First-principles data

Formula	Symmetry	Case	Method	Remark	Result
HgCd4SeTe4(010) surface	Cm	d_slab = 6.8 Å	r2SCAN	-	valence band maximum below the vacuum level 5.47 eV
SnGeTe3	Ima2	-	MACE-MPA-0 (machine-learned potential)	doubtful: it relaxed to a cell whose proportions differ from the given one's by over 8%	ΔHf -0.13 eV/atom
Ga5VTi4	P4/mmm	-	r2SCAN	-	ΔHf -0.47 eV/atom
MnFe2Ge	Fm-3m	(110) surface, 4.0 Å film	PBEsol+DMFT	-	largest long-lived d-shell local moment in the paramagnetic state 3.804 μ_B; max. instantaneous d moment 3.907 μ_B
W3Nb4(010) surface	Cm	d_slab = 8.0 Å	r²SCAN+SOC	-	electronic density of states near the Fermi level (within about 0.2 eV) 0.920 states/eV per atom
GaHf6P2(10-10) surface	P-62m	d_slab = 12.3 Å	HSE06	doubtful: it includes the strain energy of another functional's geometry	surface energy per unit area 1.92 J m-2
Cu3NiCo	-	(11-20) slab, around 7 angstroms thick, outermost cobalt swapped out for ruthenium	r2SCAN	-	magnetic moment 0.44 μB per atom
Pd2BaGe(10-10) surface	R-3m	d_slab = 12.6 Å	r2SCAN	-	work function 3.26 eV
Fe2Pt3	Fdd2	(010) surface, 6.5 Å film	BLYP	doubtful: it includes the strain energy of another functional's geometry	surface energy per unit area 1.69 J m-2
φ-In2Ag	-	substitutional Cd on the Ag site, doped with 25% cadmium	PBEsol+SOC	-	electronic density of states near the Fermi level (within about 0.4 eV) 0.375 states/eV per atom
Pd6HfSc	P4/mmm	substitutional Au on the Pd site (next to 4 Hf and 8 Pd), 1 in every 24 substituted	optB86b-vdW	doubtful: it includes the strain energy of another functional's geometry	energy of substitution 0.23 eV
Pt4Ni2CoFe	I4/mmm	-	rVV10	doubtful: it includes the strain energy of another functional's geometry	ΔHf -0.10 eV/atom
MoTi2Ge6	C222	substitutional Hf on the Ti site, 1 in every 8 substituted	MACE-MPA-0 (machine-learned potential)	-	energy of substitution 0.21 eV
Sc8Hf2Zr	P-1	(110) surface, 8.6 Å film	PBEsol	-	electronic density of states near the Fermi level (within about 0.2 eV) 1.658 states/eV per atom
Ni3PdCoFe3	Pmm2	-	PBEsol	-	electronic density of states near the Fermi level (within about 0.4 eV) 0.914 states/eV per atom; DOS spin polarization near EF -45.37 %; largest on-site spin moment 2.852 μ_B
MoWS2Te2	P2/m	ultrathin sheet, 1L	HSE06+D3	-	average nearest-neighbor distance ⟨dNN⟩ 2.496 Å; thickness between the outermost atoms 3.361 Å; unit-cell edge length a 3.314 Å; cell length b 5.743 Å